Simulation summary

Q: What does MACE-MPA-0 (machine-learned potential) give for YGeS [P4/nmm]?
A: The Hill shear modulus is 43.86 GPa, the Young's modulus (Voigt–Reuss–Hill average) is 108.2 GPa, the single-crystal elastic constant C11 is 140.4 GPa, the single-crystal elastic constant C12 is 51.65 GPa, the single-crystal elastic constant C13 is 34.70 GPa and the single-crystal elastic constant C33 is 100.0 GPa.

Q: What does MACE-MPA-0+D3(BJ) (machine-learned potential) give for Mg2Zn3Se3TeS [No. 8]?
A: The Hill shear modulus is 19.81 GPa, the Young's modulus (Voigt–Reuss–Hill average) is 53.08 GPa, the highest zone-center phonon frequency of the computed cell is 321.3 cm-1, the mixing energy relative to Mg2Zn3Se3Te2 and Mg2Zn3Se3S2 in the Cm structure is 15.96 meV/atom, the ν (Hill average) is 0.340 and the vL (polycrystal) is 4.319 km/s.

Q: What does DFT-PBEsol give for Na3Sr3Zn3BiAs2 [No. 44]?
A: The Hill shear modulus is 18.35 GPa, the Young's modulus (Voigt–Reuss–Hill average) is 46.36 GPa, the highest zone-center phonon frequency of the computed cell is 188.7 cm-1, the mixing energy relative to NaSrZnBi and NaSrZnAs in the F-43m structure is -5.050 meV/atom, the ν (Hill average) is 0.263 and the vL (polycrystal) is 3.451 km/s.

Q: What does PET-OMat-S (machine-learned potential) give for La2ZrScGe2 [No. 71]?
A: The Hill shear modulus is 22.38 GPa, the Young's modulus (Voigt–Reuss–Hill average) is 59.65 GPa, the ν (Hill average) is 0.333, the vL (polycrystal) is 3.858 km/s, the transverse sound velocity vt of the polycrystalline aggregate is 1.932 km/s and the Debye characteristic temperature from elastic data is 218.3 K.

Q: What does PET-OMAD-S (machine-learned potential) give for In5Ga2P7 [I-4m2]?
A: The Hill shear modulus is 33.62 GPa, the Young's modulus (Voigt–Reuss–Hill average) is 86.71 GPa, the single-crystal elastic constant C11 is 120.1 GPa, the single-crystal elastic constant C12 is 31.24 GPa, the single-crystal elastic constant C13 is 54.20 GPa and the single-crystal elastic constant C33 is 99.25 GPa.

Q: What does DFT-PBEsol give for Sn4SSe2Te [No. 65]?
A: The Hill shear modulus is 29.55 GPa, the Young's modulus (Voigt–Reuss–Hill average) is 75.05 GPa, the ν (Hill average) is 0.270, the vL (polycrystal) is 3.902 km/s, the transverse sound velocity vt of the polycrystalline aggregate is 2.191 km/s and the Debye characteristic temperature from elastic data is 242.8 K.

Q: What does Stillinger-Weber (force field) give for Hg3ZnSe2Te2 [No. 25]?
A: The Hill shear modulus is 17.88 GPa, the Young's modulus (Voigt–Reuss–Hill average) is 47.96 GPa, the ν (Hill average) is 0.341, the vL (polycrystal) is 3.116 km/s, the transverse sound velocity vt of the polycrystalline aggregate is 1.530 km/s and the Debye characteristic temperature from elastic data is 165.8 K.

Q: What does DFT-PBEsol give for rock-salt CsBr [Fm-3m]?
A: The Hill shear modulus is 5.67 GPa, the Young's modulus (Voigt–Reuss–Hill average) is 14.79 GPa, the single-crystal elastic constant C11 is 29.95 GPa, the single-crystal elastic constant C12 is 3.94 GPa, the single-crystal elastic constant C44 is 3.00 GPa and the highest zone-center phonon frequency of the computed cell is 75.39 cm-1.
In experiments on CsBr (Pm-3m), the shear modulus is 8.8 GPa and the Young's modulus is 22 GPa.

Task: estimate the MACE-MPA-0+D3(BJ) (machine-learned potential) result for Zr2S3Se [No. 164].
Answer: Hill shear modulus 23.65 GPa, Young's modulus (Voigt–Reuss–Hill average) 59.20 GPa, single-crystal elastic constant C11 141.6 GPa, single-crystal elastic constant C12 27.79 GPa, single-crystal elastic constant C13 11.94 GPa and single-crystal elastic constant C33 39.73 GPa

Q: What does Stillinger-Weber (force field) give for CdHgZn2Se4 [Amm2]?
A: The Hill shear modulus is 25.69 GPa, the Young's modulus (Voigt–Reuss–Hill average) is 67.26 GPa, the ν (Hill average) is 0.309, the vL (polycrystal) is 3.856 km/s, the transverse sound velocity vt of the polycrystalline aggregate is 2.027 km/s and the Debye characteristic temperature from elastic data is 230.1 K.

Task: estimate the PET-OMAD-S (machine-learned potential) result for Ti2CuB2 [No. 65].
Answer: Hill shear modulus 122.7 GPa, Young's modulus (Voigt–Reuss–Hill average) 298.9 GPa, ν (Hill average) 0.218, vL (polycrystal) 7.742 km/s, transverse sound velocity vt of the polycrystalline aggregate 4.649 km/s and Debye characteristic temperature from elastic data 697.3 K

Task: estimate the EAM (force field) result for AlPb3 [No. 221].
Answer: Hill shear modulus 13.65 GPa, Young's modulus (Voigt–Reuss–Hill average) 37.76 GPa, highest zone-center phonon frequency of the computed cell 116.8 cm-1, enthalpy of mixing ΔH_mix with respect to pure Fm-3m lead and Fm-3m aluminum 158.2 meV/atom, ν (Hill average) 0.384 and vL (polycrystal) 2.710 km/s

Q: What does PET-OMat-S (machine-learned potential) give for GaAlB2As2P2 [Pm]?
A: The Hill shear modulus is 61.12 GPa, the Young's modulus (Voigt–Reuss–Hill average) is 150.6 GPa, the highest zone-center phonon frequency of the computed cell is 670.5 cm-1, the mixing energy relative to GaAlB2P4 and GaAlB2As4 in the Pm structure is 11.93 meV/atom, the ν (Hill average) is 0.232 and the empirical-model Hv is 9.230 GPa.

Task: estimate the PET-OMat-S (machine-learned potential) result for InAlO3 [No. 160].
Answer: Hill shear modulus 86.55 GPa, Young's modulus (Voigt–Reuss–Hill average) 224.1 GPa, single-crystal elastic constant C11 285.5 GPa, single-crystal elastic constant C12 140.1 GPa, single-crystal elastic constant C13 120.8 GPa and single-crystal elastic constant C33 301.5 GPa

Task: estimate the PET-OMat-S (machine-learned potential) result for Nb2V4N3 [No. 5].
Answer: Hill shear modulus 104.9 GPa, Young's modulus (Voigt–Reuss–Hill average) 275.6 GPa, highest zone-center phonon frequency of the computed cell 687.0 cm-1, mixing energy relative to Nb2N and V2N in the P-31m structure 56.46 meV/atom, ν (Hill average) 0.314 and vL (polycrystal) 7.547 km/s

Task: estimate the PET-OMat-S (machine-learned potential) result for LiYAuTl [No. 216].
Answer: Hill shear modulus 31.45 GPa, Young's modulus (Voigt–Reuss–Hill average) 81.95 GPa, single-crystal elastic constant C11 92.18 GPa, single-crystal elastic constant C12 57.93 GPa, single-crystal elastic constant C44 47.20 GPa and ν (Hill average) 0.303

Q: What does MACE-MPA-0 (machine-learned potential) give for VNiIrPt [No. 47]?
A: The Hill shear modulus is 147.3 GPa, the Young's modulus (Voigt–Reuss–Hill average) is 373.9 GPa, the ν (Hill average) is 0.269, the vL (polycrystal) is 5.530 km/s, the transverse sound velocity vt of the polycrystalline aggregate is 3.109 km/s and the Debye characteristic temperature from elastic data is 432.1 K.

Q: What does DFT-PBEsol give for Al2CS [No. 122]?
A: The Hill shear modulus is 66.76 GPa, the Young's modulus (Voigt–Reuss–Hill average) is 168.2 GPa, the single-crystal elastic constant C11 is 174.5 GPa, the single-crystal elastic constant C12 is 85.49 GPa and the single-crystal elastic constant C13 is 90.63 GPa.

Q: What does DFT-PBEsol give for wolframite-type ScNbO4 [No. 13]?
A: The Hill shear modulus is 65.37 GPa, the Young's modulus (Voigt–Reuss–Hill average) is 174.3 GPa, the ν (Hill average) is 0.333, the vL (polycrystal) is 7.347 km/s, the transverse sound velocity vt of the polycrystalline aggregate is 3.673 km/s and the Debye characteristic temperature from elastic data is 543.0 K.

Task: estimate the PET-MAD-S 1.6 (machine-learned potential) result for CaSc2In3 [No. 123].
Answer: Hill shear modulus 22.15 GPa, Young's modulus (Voigt–Reuss–Hill average) 58.39 GPa, single-crystal elastic constant C11 62.48 GPa, single-crystal elastic constant C12 49.77 GPa, single-crystal elastic constant C13 47.45 GPa and single-crystal elastic constant C33 67.73 GPa

Q: What does DFT-PBEsol give for RbLiZnF6 [No. 149]?
A: The Hill shear modulus is 8.91 GPa, the Young's modulus (Voigt–Reuss–Hill average) is 24.08 GPa, the single-crystal elastic constant C11 is 39.50 GPa, the single-crystal elastic constant C12 is 25.09 GPa, the single-crystal elastic constant C13 is 18.83 GPa and the single-crystal elastic constant C33 is 38.41 GPa.

Q: What does PET-OMat-S (machine-learned potential) give for Mg3Cu2Zn [No. 65]?
A: The Hill shear modulus is 29.51 GPa, the Young's modulus (Voigt–Reuss–Hill average) is 76.47 GPa, the ν (Hill average) is 0.296, the vL (polycrystal) is 4.733 km/s, the transverse sound velocity vt of the polycrystalline aggregate is 2.550 km/s and the Debye characteristic temperature from elastic data is 335.1 K.

Task: estimate the MACE-MPA-0 (machine-learned potential) result for SrBaO4 [C2/m].
Answer: Hill shear modulus 38.93 GPa, Young's modulus (Voigt–Reuss–Hill average) 100.6 GPa, ν (Hill average) 0.292, vL (polycrystal) 5.164 km/s, transverse sound velocity vt of the polycrystalline aggregate 2.799 km/s and Debye characteristic temperature from elastic data 368.3 K

Q: What does PET-MAD-S 1.6 (machine-learned potential) give for Ca2Zn2In [No. 71]?
A: The Hill shear modulus is 23.00 GPa, the Young's modulus (Voigt–Reuss–Hill average) is 58.05 GPa, the ν (Hill average) is 0.262, the vL (polycrystal) is 3.990 km/s, the transverse sound velocity vt of the polycrystalline aggregate is 2.266 km/s and the Debye characteristic temperature from elastic data is 259.5 K.

Q: What does PET-OMat-S (machine-learned potential) give for Ti3Co [No. 71]?
A: The Hill shear modulus is 49.39 GPa, the Young's modulus (Voigt–Reuss–Hill average) is 130.7 GPa, the ν (Hill average) is 0.323, the vL (polycrystal) is 5.789 km/s, the transverse sound velocity vt of the polycrystalline aggregate is 2.962 km/s and the Debye characteristic temperature from elastic data is 401.1 K.

Task: estimate the PET-MAD-S 1.6 (machine-learned potential) result for Sc3S4 [I4/mmm].
Answer: Hill shear modulus 58.25 GPa, Young's modulus (Voigt–Reuss–Hill average) 141.0 GPa, single-crystal elastic constant C11 193.6 GPa, single-crystal elastic constant C12 26.82 GPa, single-crystal elastic constant C13 25.68 GPa and single-crystal elastic constant C33 185.7 GPa

Q: What does PET-OMAD-S (machine-learned potential) give for W3GeO8 [No. 71]?
A: The Hill shear modulus is 77.55 GPa, the Young's modulus (Voigt–Reuss–Hill average) is 210.0 GPa, the highest zone-center phonon frequency of the computed cell is 779.0 cm-1, the ν (Hill average) is 0.354, the vL (polycrystal) is 5.946 km/s and the transverse sound velocity vt of the polycrystalline aggregate is 2.825 km/s.

Task: estimate the PET-OMat-S (machine-learned potential) result for Ti2GaP [Cmcm].
Answer: Hill shear modulus 60.98 GPa, Young's modulus (Voigt–Reuss–Hill average) 156.5 GPa, ν (Hill average) 0.283, vL (polycrystal) 6.307 km/s, transverse sound velocity vt of the polycrystalline aggregate 3.470 km/s and Debye characteristic temperature from elastic data 456.0 K

Task: estimate the rVV10 result for In2S2BrI [Cm].
Answer: Hill shear modulus 8.76 GPa, Young's modulus (Voigt–Reuss–Hill average) 23.13 GPa and ν (Hill average) 0.320

Task: estimate the HISS result for Ga4P2AsSb [No. 25].
Answer: Hill shear modulus 53.35 GPa, Young's modulus (Voigt–Reuss–Hill average) 131.1 GPa, ν (Hill average) 0.229, empirical-model Hv 8.056 GPa, vL (polycrystal) 5.531 km/s and transverse sound velocity vt of the polycrystalline aggregate 3.280 km/s

Q: What does PET-OMAD-S (machine-learned potential) give for In3Ga3As2P4 [No. 25]?
A: The Hill shear modulus is 33.01 GPa, the Young's modulus (Voigt–Reuss–Hill average) is 84.95 GPa, the ν (Hill average) is 0.287, the empirical-model Hv is 4.984 GPa, the vL (polycrystal) is 4.766 km/s and the transverse sound velocity vt of the polycrystalline aggregate is 2.606 km/s.

Q: What does DFT (LDA) give for Zr4Si4Se3S [No. 107]?
A: The Hill shear modulus is 80.25 GPa, the Young's modulus (Voigt–Reuss–Hill average) is 197.8 GPa, the highest zone-center phonon frequency of the computed cell is 393.1 cm-1, the mixing energy relative to ZrSiS and ZrSiSe in the P4/nmm structure is 8.417 meV/atom, the ν (Hill average) is 0.232 and the vL (polycrystal) is 6.214 km/s.